When gamma-caesium lead iodide is calculated with r2SCAN+rVV10, the magnetic moment is 0.0 μ_B/atom.

When CuHfMoS4 in Imma, #74 is calculated with r2SCAN meta-GGA, the compression modulus is 93 GPa.

When Li2CuVO4 in Pna21 (element: Li) is calculated with r2SCANh, the mean Li–host binding energy is 3.92 eV, the average open-circuit voltage (OCV) for full lithium removal is 3.92 V, the (V_filled − V_empty)/V_empty for Li insertion is -9.4 %, the energy of the fully Li-extracted structure relative to competing phases is 189 meV atom⁻¹, the calculated electronic band gap of the fully Li-deintercalated structure is 1.02 eV and the cathode specific energy vs. Li metal is 1093 Wh/kg.

We ran r2SCAN meta-GGA on Mn2Ni3Si3 in P21/m (no spin) and found that its heat of formation is -0.2 eV per atom.

When Mg6As in C2/m, #12 is calculated with r2SCAN meta-GGA, the calculated bandgap energy is 0.0 eV.

When Ba6Bi2O11 in P1, #1 (no spin) is calculated with r2SCAN meta-GGA, the volume is 19 Å³/atom.

We ran r2SCAN meta-GGA on MgFe2Ir4Al in I41/amd, #141 and found that its compression modulus is 233 GPa.

We ran r2SCAN meta-GGA on FeO3 in Im-3, #204 and found that its density is 4.39 g/cm^3, its E_compound − E_competing phases is 486 meV atom⁻¹ and its atomization energy per atom is 3.88 eV per atom.

We ran r2SCAN+rVV10 on K5Ti6Te12 in C2/m, #12 and found that its density is 4.79 g/cm^3, its E_compound − E_competing phases is 15 meV atom⁻¹, its atomization energy per atom is 3.80 eV per atom and its Fermi-level density of states is 0.20 per eV per atom.

When Ba2Sm2Mn4O11 in P2 is calculated with r2SCAN meta-GGA, the volume is 13 Å³/atom.

When YCr in P4/nmm is calculated with r2SCAN meta-GGA, the heat of formation is 0.1 eV per atom.

When the (11-23) surface of Nb3V2Mn7 in R3m is calculated with r2SCAN meta-GGA, the E_surf is 2.3 J/m².